Compound	Space group	Method	Nearest neighbours (Rh–O) [Å]	Nearest neighbours (Mg–O) [Å]	Nearest neighbours (La–O) [Å]
La2MgRhO6	P-1	DFT (r2SCAN)	1.97	2.03	2.39